Relaxed structures from a DFT study of GaMe3 adsorbed on bare TaC(100)

They can include metastable forms and reference structures, such as a clean host or a free molecule. Learned potentials proposed many of the starting structures, and made any amorphous part.

A slab (C55GaH9Ta52), relaxed in r2SCAN+rVV10 with the first 52 atoms held:
117
Lattice="11.3545 0 0 0 11.3545 0 0 0 28" pbc="T T F"
C 0 0 5
Ta 2.184 0.437 5
C 4.367 0.873 5
Ta 6.551 1.31 5
C 8.734 1.747 5
Ta 10.918 2.184 5
C 1.747 2.62 5
Ta 3.93 3.057 5
C 6.114 3.494 5
Ta 8.298 3.93 5
C 10.481 4.367 5
Ta 1.31 4.804 5
C 3.494 5.241 5
Ta 5.677 5.677 5
C 7.861 6.114 5
Ta 10.044 6.551 5
C 0.873 6.987 5
Ta 3.057 7.424 5
C 5.241 7.861 5
Ta 7.424 8.298 5
C 9.608 8.734 5
Ta 0.437 9.171 5
C 2.62 9.608 5
Ta 4.804 10.044 5
C 6.987 10.481 5
Ta 9.171 10.918 5
Ta 0 0 7.227
C 2.184 0.437 7.227
Ta 4.367 0.873 7.227
C 6.551 1.31 7.227
Ta 8.734 1.747 7.227
C 10.918 2.184 7.227
Ta 1.747 2.62 7.227
C 3.93 3.057 7.227
Ta 6.114 3.494 7.227
C 8.298 3.93 7.227
Ta 10.481 4.367 7.227
C 1.31 4.804 7.227
Ta 3.494 5.241 7.227
C 5.677 5.677 7.227
Ta 7.861 6.114 7.227
C 10.044 6.551 7.227
Ta 0.873 6.987 7.227
C 3.057 7.424 7.227
Ta 5.241 7.861 7.227
C 7.424 8.298 7.227
Ta 9.608 8.734 7.227
C 0.437 9.171 7.227
Ta 2.62 9.608 7.227
C 4.804 10.044 7.227
Ta 6.987 10.481 7.227
C 9.171 10.918 7.227
Ta 2.188 0.44 9.382
Ta 6.557 1.283 9.403
Ta 10.922 2.183 9.38
Ta 3.927 3.06 9.385
Ta 8.297 3.934 9.386
Ta 1.311 4.799 9.383
Ta 5.674 5.681 9.383
Ta 10.038 6.58 9.411
Ta 3.054 7.421 9.389
Ta 0.403 9.164 9.399
Ta 4.842 10.053 9.406
Ta 9.147 10.88 9.437
C 4.367 0.874 9.471
C 8.739 1.742 9.473
C 1.745 2.619 9.472
C 6.116 3.488 9.471
C 10.479 4.372 9.473
C 3.494 5.241 9.471
C 7.857 6.119 9.469
C 0.874 6.986 9.471
C 5.244 7.864 9.469
Ta 7.448 8.334 9.454
C 9.607 8.733 9.456
C 2.621 9.609 9.473
C 6.99 10.483 9.456
C 11.35 11.353 9.473
Ta 0.008 0.016 11.534
Ta 4.344 0.883 11.532
Ta 8.751 1.764 11.535
Ta 1.742 2.624 11.534
Ta 6.109 3.482 11.532
Ta 10.488 4.371 11.535
Ta 3.494 5.226 11.534
Ta 7.856 6.064 11.529
Ta 0.895 6.974 11.533
Ta 5.194 7.846 11.529
Ta 2.615 9.614 11.533
Ta 9.651 8.731 11.612
Ta 6.974 10.525 11.611
C 2.185 0.438 11.716
C 6.547 1.325 11.699
C 10.921 2.184 11.713
C 3.93 3.059 11.718
C 8.296 3.928 11.726
C 1.309 4.802 11.715
C 5.672 5.675 11.701
C 10.046 6.537 11.711
C 3.055 7.422 11.725
C 7.412 8.28 11.719
C 0.451 9.172 11.698
C 4.794 10.044 11.708
C 9.181 10.93 11.721
H 6.78 0.054 13.732
H 10.546 8.895 13.737
Ga 7.646 8.629 13.796
C 9.632 8.599 14.272
C 6.86 10.453 14.272
H 7.097 6.219 14.615
H 5.631 7.196 14.606
H 9.827 7.604 14.673
H 5.868 10.252 14.677
C 6.704 7.22 14.818
H 9.598 9.322 15.093
H 7.543 10.704 15.091
H 6.829 7.417 15.886

A slab (C55GaH9Ta52), relaxed in r2SCAN+rVV10 with the first 52 atoms held:
117
Lattice="11.3545 0 0 0 11.3545 0 0 0 28" pbc="T T F"
C 0 0 5
Ta 2.184 0.437 5
C 4.367 0.873 5
Ta 6.551 1.31 5
C 8.734 1.747 5
Ta 10.918 2.184 5
C 1.747 2.62 5
Ta 3.93 3.057 5
C 6.114 3.494 5
Ta 8.298 3.93 5
C 10.481 4.367 5
Ta 1.31 4.804 5
C 3.494 5.241 5
Ta 5.677 5.677 5
C 7.861 6.114 5
Ta 10.044 6.551 5
C 0.873 6.987 5
Ta 3.057 7.424 5
C 5.241 7.861 5
Ta 7.424 8.298 5
C 9.608 8.734 5
Ta 0.437 9.171 5
C 2.62 9.608 5
Ta 4.804 10.044 5
C 6.987 10.481 5
Ta 9.171 10.918 5
Ta 0 0 7.227
C 2.184 0.437 7.227
Ta 4.367 0.873 7.227
C 6.551 1.31 7.227
Ta 8.734 1.747 7.227
C 10.918 2.184 7.227
Ta 1.747 2.62 7.227
C 3.93 3.057 7.227
Ta 6.114 3.494 7.227
C 8.298 3.93 7.227
Ta 10.481 4.367 7.227
C 1.31 4.804 7.227
Ta 3.494 5.241 7.227
C 5.677 5.677 7.227
Ta 7.861 6.114 7.227
C 10.044 6.551 7.227
Ta 0.873 6.987 7.227
C 3.057 7.424 7.227
Ta 5.241 7.861 7.227
C 7.424 8.298 7.227
Ta 9.608 8.734 7.227
C 0.437 9.171 7.227
Ta 2.62 9.608 7.227
C 4.804 10.044 7.227
Ta 6.987 10.481 7.227
C 9.171 10.918 7.227
Ta 2.187 0.433 9.383
Ta 6.55 1.315 9.383
Ta 10.918 2.181 9.386
Ta 3.934 3.054 9.385
Ta 8.293 3.931 9.38
Ta 1.304 4.831 9.402
Ta 5.673 5.674 9.382
Ta 10.069 6.589 9.437
Ta 3.019 7.415 9.406
Ta 7.458 8.305 9.399
Ta 4.807 10.047 9.389
Ta 9.177 10.889 9.411
C 4.367 0.873 9.471
C 8.737 1.742 9.473
C 1.745 2.626 9.472
C 6.116 3.495 9.472
C 10.476 4.372 9.473
C 3.494 5.24 9.471
C 7.865 6.115 9.473
C 0.871 6.986 9.456
C 5.24 7.86 9.473
C 9.609 8.736 9.456
Ta 0.413 9.135 9.454
C 2.617 9.604 9.469
C 6.987 10.482 9.471
C 0.004 11.349 9.469
Ta 0.005 0.049 11.529
Ta 4.367 0.888 11.534
Ta 8.727 1.743 11.535
Ta 1.752 2.632 11.532
Ta 6.119 3.49 11.534
Ta 10.464 4.35 11.535
Ta 3.517 5.231 11.532
Ta 7.853 6.098 11.534
Ta 5.246 7.854 11.533
Ta 2.667 9.623 11.529
Ta 6.966 10.495 11.533
Ta 0.887 6.944 11.612
Ta 9.563 8.737 11.611
C 2.189 0.439 11.701
C 6.552 1.312 11.715
C 10.919 2.186 11.726
C 3.931 3.055 11.718
C 8.295 3.93 11.713
C 1.314 4.789 11.698
C 5.676 5.676 11.716
C 10.034 6.539 11.721
C 3.067 7.424 11.708
C 7.41 8.296 11.699
C 0.449 9.189 11.719
C 4.806 10.046 11.726
C 9.169 10.931 11.711
H 1.082 6.053 13.732
H 8.675 8.579 13.737
Ga 0.219 8.837 13.795
C 1 7.01 14.269
C 9.589 8.871 14.275
H 2.246 10.254 14.603
H 0.787 11.241 14.616
H 1.991 7.21 14.678
H 9.396 9.867 14.676
C 1.173 10.238 14.817
H 0.315 6.761 15.085
H 9.619 8.149 15.096
H 1.049 10.04 15.886

The free adsorbate (C3GaH9), relaxed in r2SCAN+rVV10:
13
C3GaH9
Ga -0.005 0.002 0.017
C -1.757 -0.873 -0.061
H -2.021 -1.041 -1.11
H -2.546 -0.258 0.373
H -1.754 -1.847 0.43
C 1.623 -1.081 0.157
H 1.844 -1.249 1.216
H 2.491 -0.583 -0.277
H 1.507 -2.062 -0.305
C 0.13 1.956 -0.077
H 0.261 2.251 -1.123
H -0.768 2.454 0.29
H 0.995 2.332 0.471

A slab (C55GaH9Ta52), relaxed in rev-vdW-DF2 with the first 52 atoms held:
117
Lattice="11.3795 0 0 0 11.3795 0 0 0 28.0616" pbc="T T F"
C 0 0 5.011
Ta 2.189 0.438 5.011
C 4.377 0.875 5.011
Ta 6.565 1.313 5.011
C 8.753 1.751 5.011
Ta 10.942 2.189 5.011
C 1.751 2.626 5.011
Ta 3.939 3.064 5.011
C 6.128 3.502 5.011
Ta 8.316 3.939 5.011
C 10.504 4.377 5.011
Ta 1.313 4.815 5.011
C 3.502 5.253 5.011
Ta 5.69 5.69 5.011
C 7.878 6.128 5.011
Ta 10.066 6.565 5.011
C 0.875 7.002 5.011
Ta 3.064 7.44 5.011
C 5.253 7.878 5.011
Ta 7.44 8.316 5.011
C 9.629 8.753 5.011
Ta 0.438 9.191 5.011
C 2.626 9.629 5.011
Ta 4.815 10.066 5.011
C 7.002 10.504 5.011
Ta 9.191 10.942 5.011
Ta 0 0 7.243
C 2.189 0.438 7.243
Ta 4.377 0.875 7.243
C 6.565 1.313 7.243
Ta 8.753 1.751 7.243
C 10.942 2.189 7.243
Ta 1.751 2.626 7.243
C 3.939 3.064 7.243
Ta 6.128 3.502 7.243
C 8.316 3.939 7.243
Ta 10.504 4.377 7.243
C 1.313 4.815 7.243
Ta 3.502 5.253 7.243
C 5.69 5.69 7.243
Ta 7.878 6.128 7.243
C 10.066 6.565 7.243
Ta 0.875 7.002 7.243
C 3.064 7.44 7.243
Ta 5.253 7.878 7.243
C 7.44 8.316 7.243
Ta 9.629 8.753 7.243
C 0.438 9.191 7.243
Ta 2.626 9.629 7.243
C 4.815 10.066 7.243
Ta 7.002 10.504 7.243
C 9.191 10.942 7.243
Ta 2.163 0.433 9.431
Ta 6.565 1.317 9.405
Ta 10.948 2.159 9.422
Ta 3.943 3.064 9.408
Ta 8.314 3.942 9.407
Ta 1.315 4.812 9.411
Ta 5.687 5.688 9.409
Ta 10.058 6.597 9.427
Ta 3.062 7.437 9.406
Ta 7.465 8.322 9.425
Ta 4.812 10.066 9.409
C 0.001 0 9.477
C 4.372 0.873 9.494
C 8.754 1.746 9.494
C 1.752 2.626 9.492
C 6.129 3.5 9.493
C 10.503 4.377 9.494
C 3.501 5.252 9.492
C 7.877 6.127 9.492
C 0.872 7.005 9.489
C 5.257 7.88 9.493
C 9.627 8.756 9.477
Ta 0.405 9.213 9.471
C 2.622 9.626 9.489
C 7.008 10.509 9.495
Ta 9.224 10.921 9.453
Ta 0.002 0.038 11.635
Ta 4.374 0.882 11.564
Ta 8.738 1.759 11.563
Ta 1.763 2.645 11.562
Ta 6.124 3.498 11.564
Ta 10.499 4.373 11.563
Ta 3.514 5.252 11.563
Ta 7.869 6.107 11.561
Ta 0.89 6.96 11.556
Ta 5.261 7.873 11.562
Ta 9.592 8.741 11.635
Ta 2.671 9.625 11.556
Ta 6.987 10.519 11.564
C 2.2 0.44 11.735
C 6.564 1.316 11.737
C 10.94 2.203 11.722
C 3.941 3.063 11.739
C 8.315 3.94 11.74
C 1.315 4.812 11.747
C 5.688 5.689 11.742
C 10.066 6.556 11.733
C 3.066 7.436 11.727
C 7.426 8.312 11.722
C 0.455 9.18 11.745
C 4.817 10.065 11.748
C 9.18 10.951 11.744
H 11.209 0.959 13.758
H 8.679 8.537 13.756
Ga 0.097 9.42 13.847
C 0.124 0.045 14.312
C 9.633 8.63 14.312
H 1.125 0.242 14.72
H 1.531 7.393 14.668
H 9.839 7.635 14.731
H 2.517 8.872 14.672
C 1.512 8.473 14.881
H 10.767 0.017 15.133
H 9.369 9.327 15.124
H 1.308 8.606 15.955

A slab (C55GaH9Ta52), relaxed in vdW-DF2 with the first 52 atoms held:
117
Lattice="11.6168 0 0 0 11.6168 0 0 0 28.6468" pbc="T T F"
C 0 0 5.116
Ta 2.235 0.447 5.116
C 4.468 0.893 5.116
Ta 6.702 1.34 5.116
C 8.936 1.787 5.116
Ta 11.17 2.235 5.116
C 1.787 2.68 5.116
Ta 4.021 3.128 5.116
C 6.255 3.575 5.116
Ta 8.49 4.021 5.116
C 10.723 4.468 5.116
Ta 1.34 4.915 5.116
C 3.575 5.362 5.116
Ta 5.808 5.808 5.116
C 8.043 6.255 5.116
Ta 10.276 6.702 5.116
C 0.893 7.148 5.116
Ta 3.128 7.596 5.116
C 5.362 8.043 5.116
Ta 7.596 8.49 5.116
C 9.83 8.936 5.116
Ta 0.447 9.383 5.116
C 2.68 9.83 5.116
Ta 4.915 10.276 5.116
C 7.148 10.723 5.116
Ta 9.383 11.17 5.116
Ta 0 0 7.394
C 2.235 0.447 7.394
Ta 4.468 0.893 7.394
C 6.702 1.34 7.394
Ta 8.936 1.787 7.394
C 11.17 2.235 7.394
Ta 1.787 2.68 7.394
C 4.021 3.128 7.394
Ta 6.255 3.575 7.394
C 8.49 4.021 7.394
Ta 10.723 4.468 7.394
C 1.34 4.915 7.394
Ta 3.575 5.362 7.394
C 5.808 5.808 7.394
Ta 8.043 6.255 7.394
C 10.276 6.702 7.394
Ta 0.893 7.148 7.394
C 3.128 7.596 7.394
Ta 5.362 8.043 7.394
C 7.596 8.49 7.394
Ta 9.83 8.936 7.394
C 0.447 9.383 7.394
Ta 2.68 9.83 7.394
C 4.915 10.276 7.394
Ta 7.148 10.723 7.394
C 9.383 11.17 7.394
Ta 2.211 0.442 9.614
Ta 6.699 1.344 9.589
Ta 11.177 2.209 9.607
Ta 4.026 3.13 9.592
Ta 8.488 4.023 9.591
Ta 1.341 4.913 9.594
Ta 5.807 5.806 9.593
Ta 10.27 6.728 9.608
Ta 3.128 7.593 9.593
Ta 7.615 8.494 9.609
Ta 0.419 9.402 9.649
Ta 4.913 10.276 9.592
Ta 9.413 11.153 9.63
C 0.002 0.001 9.691
C 4.463 0.892 9.713
C 8.935 1.784 9.711
C 1.789 2.682 9.711
C 6.256 3.573 9.712
C 10.722 4.468 9.712
C 3.575 5.362 9.712
C 8.042 6.254 9.711
C 0.892 7.15 9.706
C 5.367 8.044 9.711
C 9.827 8.937 9.692
C 2.678 9.826 9.706
C 7.151 10.728 9.712
Ta 0.004 0.035 11.849
Ta 4.462 0.901 11.812
Ta 8.919 1.795 11.809
Ta 1.8 2.704 11.81
Ta 6.25 3.569 11.813
Ta 10.717 4.461 11.811
Ta 3.59 5.365 11.812
Ta 8.035 6.232 11.81
Ta 0.907 7.111 11.801
Ta 5.377 8.037 11.811
Ta 9.795 8.924 11.844
Ta 2.722 9.822 11.802
Ta 7.132 10.74 11.81
C 2.243 0.449 11.969
C 6.702 1.342 11.981
C 11.17 2.241 11.969
C 4.022 3.127 11.983
C 8.489 4.022 11.983
C 1.341 4.916 11.989
C 5.808 5.809 11.985
C 10.276 6.695 11.967
C 3.131 7.591 11.964
C 7.591 8.488 11.972
C 0.457 9.376 12.038
C 4.914 10.274 11.99
C 9.373 11.177 11.969
H 11.345 0.821 14.217
H 9.018 8.862 14.255
Ga 0.139 9.611 14.364
C 0.174 0.019 14.815
C 9.934 8.752 14.845
H 1.708 7.58 15.029
H 10.075 7.689 15.049
H 2.659 9.072 14.983
H 1.197 0.312 15.053
C 1.689 8.648 15.257
H 11.195 0.013 15.735
H 9.713 9.271 15.785
H 1.563 8.765 16.338
